crystal; symmetry; system; method; substitution energy [eV]
Ga2AsSb; Cm; Al substituting for Ga (site 4 of 8), 1 in 24; DFT-r2SCAN; -0.1